Computed values

formula, space group, case, method, remark, result
hexagonal LuNiZn4, P-6m2, -, HSE12s, -, density of states N(E) averaged over approximately E_F ± 0.2 eV 0.351 states/eV per atom
SrCaBi4O8, Cm, -1.2% biaxial strain in the (100) plane, HSE06+D3(BJ), -, calculated band gap E_g 3.8 eV
tetragonal SrAu2O4, I4_1/a, -, hybrid DFT (HSE06), -, calculated lowest direct bandgap 3.247 eV
rhombohedral Ga7P3Bi3Sb, R3m, -, WC, -, density of states N(E) averaged over approximately E_F ± 0.4 eV 0.119 states/eV per atom
CsAgO2, C2/c, -, DFT (r2SCAN), without LO-TO splitting, ω_max(Γ) 592 cm⁻¹
rhombohedral Al2B3N5, R3m, 20 GPa, DFT (r2SCAN), -, "lowest optical phonon frequency at Γ (imaginary shown as negative) 137.4 cm⁻¹; direction-averaged lattice contribution to the thermal conductivity at 300 K 138.6 W/(m K); phonon thermal conductivity κ_ph in the plane normal to c at 300 K 176.0 W/(m K); mean phonon thermal conductivity κ_ph at 300 K, excluding phonon-isotope scattering 148.0 W/(m K)"
half-Heusler LiZnAs, F-43m, +2% uniaxial strain along [110], WC, -, average volume per atom 17 Å³ per atom
tetragonal Ca4AsPO, I4mm, -, vdW-DF, -, harmonic average of the effective mass of holes over crystal directions 0.401 m0